freestanding Hf$_{0.5}$Zr$_{0.5}$O$_{2}$ membrane with (111) faces and 5 cation layers, derived from the monoclinic P21/c polymorph, hafnium and zirconium occupying alternate planes, 3 NH$_{3}$ added to each face of the 49 Å² cell by r2SCAN+rVV10 (remark: not checked against measurements) → surface stress along the cell's 7.29 Å edge (positive if tensile) 2.72 N/m, surface stress perpendicular to the cell's 7.29 Å edge (positive if tensile) -0.04 N/m, magnitude of the shear surface stress along the cell's 7.29 Å edge 0.44 N/m